r2SCAN+U+rVV10 predicts that triclinic VSeF2 in P-1 (remark: the magnetic order is undecided) has a largest atom-resolved magnetic moment of 1.74 μB, a saturation magnetization of 0.00 T, a magnitude of the spin polarization at the Fermi level of 0.00 % and an energetic preference for ferromagnetism over the lowest-lying alternative ordering of -11 meV per magnetic atom.
r²SCAN predicts that triclinic Sn2WTi in P-1 (remark: the magnetic order is undecided) has a largest atom-resolved magnetic moment of 0.12 μB, a saturation magnetization of 0.01 T and a magnitude of the spin polarization at the Fermi level of 5 %.
r²SCAN gives orthorhombic CoRe2ScB3 in Cmcm a largest atom-resolved magnetic moment of 1.00 μB, a saturation magnetization of 0.18 T, a magnitude of the spin polarization at the Fermi level of 4 % and an energetic preference for ferromagnetism over the lowest-lying alternative ordering of 17.4 meV per magnetic atom.
r2SCAN+rVV10 predicts that Mg2Fe2Se5 in C2 has a largest atom-resolved magnetic moment of 3.25 μB, a saturation magnetization of 0.00 T and an energetic preference for ferromagnetism over the lowest-lying alternative ordering of -301 meV per magnetic atom.